Simulation summary

| crystal | symmetry | functional | result | expt. |
|---|---|---|---|---|
| nickel titanium nitride (NiTi₅N₃) | P4/mmm | DFT-r2SCAN | modulus of rigidity (G) 102 GPa; Young's modulus 263 GPa | - |
| cesium hexachlorotantalate(V) | F-43m | DFT-HSE06 | calculated E_g^dir 4.05 eV | - |
| potassium tantalum selenide (KTa₂Se₆) | Immm | r²SCAN+rVV10 | formation enthalpy -0.80 eV/atom | - |
| Br₅Si₂ | P-1 | r²SCAN+D4 | average volume per atom 34.6 Å³ per atom | - |
| sodium zinc sulfide (Na₂ZnS₂) | Ibam | r²SCANh | calculated E_g^dir 3.71 eV; density ρ 2.79 g cm⁻³; ΔE vs. competing phases 10 meV per atom | - |
| Rb₃SbTe₄ | I-43m | DFT-r2SCAN | formation enthalpy -0.83 eV/atom | - |
| LiFeF4 | Pbcn | r²SCAN+U | maximum spin polarization of the current over all directions 0.0 %; largest altermagnetic splitting between spin-up and spin-down bands 0.00 eV; average altermagnetic spin splitting 0.000 eV; energy by which the lowest altermagnetic ordering is favored over its best non-AM competitor -0.2 meV per magnetic atom | - |
| C3O3N3Cl3 | Pbcn | r²SCAN+D4 | density ρ 2.03 g cm⁻³; ΔE vs. competing phases 311 meV per atom | - |
| LaZnH | P4/mmm | DFT-r2SCAN | total magnetic moment per atom 0.00 μ_B/atom | - |
| lanthanum metaborate | P1 | DFT-r2SCAN | density ρ 4.23 g cm⁻³; E_coh 6.88 eV/atom | LaB3O6 (C2/c): density 4.2 g/cm³ (single crystal, X-ray density, X-ray diffraction) |
| potassium hexafluoroosmate(V) | R-3 | r²SCAN+rVV10 | K_0 26 GPa | - |
| silver cobalt chloride (AgCoCl₃) | P3m1 | DFT-HSE06 | calculated E_g^dir 1.65 eV | - |
| chromium iron phosphide (CrFeP₄) | P2/m | DFT-r2SCAN | largest atomic magnetic moment 2.01 μB; saturation magnetic polarisation J_s 0.00 T; lowest energy among non-FM spin configurations, referenced to FM -103 meV per magnetic atom | - |
| double perovskite CrO₆OsSr₂ | R-3 | DFT-HSE06 | formation enthalpy -2.25 eV/atom | - |
| Mo₂Ir intermetallic | Cmcm | r²SCAN+rVV10 | density ρ 14.16 g cm⁻³; ΔE vs. competing phases 233 meV per atom; E_coh 6.53 eV/atom; DOS(E_F) 1.15 per eV per atom | - |
| Ba2MgF6 | I4/mmm | r²SCAN0 | total magnetic moment per atom 0.00 μ_B/atom | - |